When the (112̄0) aluminum nitride surface (7.8 Å film) is calculated with SCAN (remark: doubtful: it includes the strain energy of another functional's geometry), the surface energy γ is 2.51 J/m^2.
We ran PET-OMat-S (machine-learned potential) on the (100) orthorhombic IrNiSi₂ surface (Pmn2₁, orthorhombic) (5.2 Å film) and found that its surface energy γ is 1.84 J/m^2.
When the (100) tetragonal Co₂NiSi₆ surface (I4/mmm, tetragonal) (3.8 Å film) is calculated with GGA-PBEsol, the surface energy γ is 1.81 J/m^2.
We ran GGA-PBE on the (11-20) surface of In3AsSb2 (P3m1) (9.0 Å film) (remark: doubtful: it includes the strain energy of another functional's geometry) and found that its surface energy γ is 0.32 J/m^2.
When the (0001) quartz-type germania surface (7.7 Å film) is calculated with r²SCAN (remark: doubtful: it includes the strain energy of another functional's geometry), the surface energy γ is 0.92 J/m^2.
We ran GGA-PBE on the (0001) beta-tin(IV) nitride surface (3.4 Å film) (remark: doubtful: it includes the strain energy of another functional's geometry) and found that its surface energy γ is 0.87 J/m^2.
When the (112̄0) rhombohedral ordered InAs₀.₄Sb₀.₆ surface (R3m, rhombohedral) (4.5 Å film) is calculated with GGA-PBEsol, the surface energy γ is 0.38 J/m^2.
We ran PET-OMat-S+D3(BJ) (machine-learned potential) on the (101̄0) hexagonal ordered Hg₀.₅Cd₀.₅S surface (P6₃mc, hexagonal) (10.8 Å film) and found that its surface energy γ is 0.49 J/m^2.
When the (112̄0) rhombohedral CoNiSi₃V surface (R3m, rhombohedral) (3.8 Å film) is calculated with MACE-MPA-0 (machine-learned potential), the surface energy γ is 1.63 J/m^2.
We ran GGA-PBEsol on the (010) marcasite-type chromium diantimonide surface (10.3 Å film) (remark: not the ground state) and found that its surface energy γ is 1.04 J/m^2.
We ran GGA-PBEsol on the (112̄0) trigonal PtSeTe surface (P3m1, trigonal) (7.8 Å film) and found that its surface energy γ is 1.00 J/m^2.
We ran GGA-PBE on the (0001) rhombohedral ReW₄ surface (R3̄m, rhombohedral) (9.1 Å film) (remark: doubtful: it includes the strain energy of another functional's geometry) and found that its surface energy γ is 3.55 J/m^2.
When the (110) tetragonal As₄Ta₅ surface (I4/m, tetragonal) (20.8 Å film) is calculated with PET-OMat-S (machine-learned potential), the surface energy γ is 0.87 J/m^2.
We ran PET-OMat-S (machine-learned potential) on the (100) orthorhombic Ge₂HfRu₂Sr surface (Pmn2₁, orthorhombic) (4.4 Å film) and found that its surface energy γ is 0.90 J/m^2.
We ran GGA-PBEsol on the (11-20) surface of CaAl2Si2 (P-3m1) (8.3 Å film) and found that its surface energy γ is 0.99 J/m^2.
We ran GGA-PBEsol on the (001) tetragonal AuNiSn surface (I4/mmm, tetragonal) (12.5 Å film) and found that its surface energy γ is 0.80 J/m^2.